DFT results

Cu2MnAsO6 [P1] by r²SCAN+U => electrons per atom (filled shells, As 4p) 1.1, band centre from the valence band top (filled shells, As 4p) -6.31 eV, electrons per atom (filled shells, O 2p) 5.1, band centre from the valence band top (filled shells, O 2p) -3.55 eV
Li3MnAmN3 [R-3, no. 148] by r²SCAN => net moment 0.00 μB per atom
Ba5Al5Sn [P-6m2, no. 187] by r²SCAN => shear modulus 20.0 GPa, Young's modulus 49.5 GPa, Poisson ratio 0.24, density 4.36 g/cm³, hydrostatic bulk modulus 31.6 GPa, universal anisotropy index 0.07
CsKZrS3 [C2/c] by r²SCAN+rVV10 shifted to the HSE06 gap => refractive index at long wavelengths 2.10, electronic permittivity 4.39, refractive index at 589 nm 2.22, birefringence at long wavelengths 0.152, birefringence at 589 nm 0.214, Abbe number 11
Ca2Pd3AuAl4 [P-4m2] by r²SCAN => mean Bader charge (Ca) 1.44 e, mean Bader charge (Pd) -2.32 e, mean Bader charge (Au) -1.98 e, mean Bader charge (Al) 1.52 e
TaNb2Se6 [C2/m, no. 12] by r²SCAN+rVV10 => states at the Fermi level 0.42 per eV per atom
Mg3Sn5 [P4/mmm, no. 123] by r²SCAN => resistivity times mean free path along worst axis 16.3 ×10⁻¹⁶ Ω m²
La2Pt6AlB [I4mm, no. 107] by r²SCAN => elastic constant (C11) 213 GPa, elastic constant (C12) 112 GPa, elastic constant (C13) 118 GPa, elastic constant (C33) 231 GPa, elastic constant (C44) 52.2 GPa, elastic constant (C66) 52.9 GPa
Cr2Se3 [P-31c] by r²SCAN => states at the Fermi level 0.036 per eV per atom
Ca3Pu2TaN6 [C2/m] by r²SCAN => mean Bader charge (Ca) 1.43 e, mean Bader charge (Pu) 1.89 e, mean Bader charge (Ta) 2.47 e, mean Bader charge (N) -1.76 e
Li3Ca2IrO6 [C2/m] by r²SCAN => nearest neighbours (Li–O) 1.97 Å, nearest neighbours (Ir–O) 1.99 Å, nearest neighbours (Ca–O) 2.31 Å
Ca3Zn2 [P42/mnm, no. 136] by r²SCAN => width of hyperbolic range 0.00 eV, mean interband ε2 from 800 to 2500 nm 51
La3Pd7Ga4 [C2/m, no. 12] by r²SCAN => volume 19.2 Å³ per atom
Nb5Rh6Sn [Cmmm, no. 65] by r²SCAN => electrons per atom (filled shells, Sn 5p) 2.7, band centre from the Fermi level (filled shells, Sn 5p) -4.13 eV
YMn7O12 [Im-3, no. 204] by r²SCAN+U => absorption of a small sphere in water (400 to 700 nm) 11 μm²/μm³, absorption of a small sphere in water (700 to 1350 nm) 25 μm²/μm³
Ti4ZnSn [C2/m, no. 12] by r²SCAN => states at the Fermi level 0.49 per eV per atom
Y3Sb2S [Immm] by r²SCAN+rVV10 => mean Bader basin volume (Y) 16.4 Å³, mean Bader basin volume (Sb) 40.2 Å³, mean Bader basin volume (S) 30.4 Å³
BaLaCuS3 [Pnma, no. 62] by r²SCAN shifted to the HSE06 gap => refractive index at 589 nm (along a) 2.75, refractive index at 589 nm (along b) 2.73, refractive index at 589 nm (along c) 2.82
NiInGa [F-43m, no. 216] by r²SCAN => states at the Fermi level per eV per atom of its element (Ni 3d) 0.43, states at the Fermi level per eV per atom of its element (In 5s) 0.049, states at the Fermi level per eV per atom of its element (In 5p) 0.29, states at the Fermi level per eV per atom of its element (Ga 4s) 0.057, states at the Fermi level per eV per atom of its element (Ga 4p) 0.34
CsRbRu2S4 [Cm, no. 8] by r²SCAN+rVV10 => distance to the next valence band of its spin 0.00 eV
BaAg2SnSb2 [P-3m1, no. 164] by r²SCAN+rVV10 => mean Bader charge (Ba) 1.30 e, mean Bader charge (Ag) -0.18 e, mean Bader charge (Sn) 0.44 e, mean Bader charge (Sb) -0.69 e
Ag2HgIrF8 [P2/m] by HSE => sizes of the largest moments within atomic spheres (Ir) 0.53 μB
Pd5AuIn6 [Cmmm, no. 65] by r²SCAN => electrons per atom (filled shells, In 5p) 2.1, band centre from the Fermi level (filled shells, In 5p) -4.01 eV
CaLa3C [P21/c] by r²SCAN => magnetisation 0.067 T, spin polarisation at Fermi level 57 %